compound & space group & functional & K 3p PDOS per atom integrated over occupied states & centroid of the occupied K 3p PDOS (E_VBM = 0) [eV] & Tl 6s PDOS per atom integrated over occupied states & centroid of the occupied Tl 6s PDOS (E_VBM = 0) [eV] & Tl 6p PDOS per atom integrated over occupied states & Bi 6s PDOS per atom integrated over occupied states \\
\hline
Bi2 K3 Se6 Tl1 & C2/m & r2SCAN+rVV10 & 6.0 & -13.31 & 1.2 & -5.64 & 1.5 & 2.0 \\